Simulation summary

[r2SCAN+rVV10] a free-standing (001) film of 6 cation layers cut from tetragonal (P42/nmc) ZrO2, indexed on a 3.6 × 3.6 × 5.2 Å cell, with 2 H2O taken up on each face per 26 Å² cell (remark: not checked against measurements; the film left that phase as it relaxed, and what it became depends on the search): mean bond length of H2O bound to 1 cation (at the surface) = 2.37 Å, mean Bader charge of H2O bound to 1 cation (at the surface) = 0.01 e
[r2SCAN+rVV10] free-standing rock-salt (Fm-3m) MgO(100) slab with 8 cation layers, 2×2 in-plane cell, uptake of 2 HF per face per 35 Å² (remark: not checked against measurements): mean bond length of H2O bound to 1 cation (at the surface) = 2.03 Å, mean Bader charge of H2O bound to 1 cation (at the surface) = -0.02 e
[r2SCAN+rVV10] substrate-free (100) film of beta-Ga2O3 (C2/m) made up of 6 cationic layers, Miller indices referred to a 12.2 × 3.0 × 5.8 Å cell, 2×1 surface cell, 2 HCl adsorbed per 35 Å² cell on each surface (remark: not checked against measurements): mean bond length of H2O bound to 1 cation (at the surface) = 2.03 Å, mean Bader charge of H2O bound to 1 cation (at the surface) = 0.04 e
[r2SCAN+rVV10] Pca2_1 HfO2 (011) slab in vacuum (12 cation layers), polar axis: c, cell area: 37 Å², adsorbed H2O: 3 per face, H⁺ moved from positive to negative face: 1 (remark: not checked against measurements): mean bond length of H2O bound to 1 cation (at the polarization's positive face) = 2.16 Å, mean Bader charge of H2O bound to 1 cation (at the polarization's positive face) = 0.01 e
[r2SCAN+rVV10] free-standing fluorite (Fm-3m) CeO2(110) slab with 8 cation layers, 2 H2O adsorbed on each surface per 42 Å² cell (remark: not checked against measurements): mean bond length of H2O bound to 1 cation (at the surface) = 2.55 Å, mean Bader charge of H2O bound to 1 cation (at the surface) = -0.01 e
[r2SCAN+rVV10] Pca2_1 Hf0.5Zr0.5O2 (011) slab in vacuum (4 cation layers), polar c axis, layer-by-layer Hf/Zr ordering, coverage of 3 H2O on each face with 1 H⁺ relocated from the positive to the negative face, both per 37 Å² (remark: not checked against measurements): mean bond length of H2O bound to 1 cation (at the polarization's negative face) = 2.41 Å, mean Bader charge of H2O bound to 1 cation (at the polarization's negative face) = 0.01 e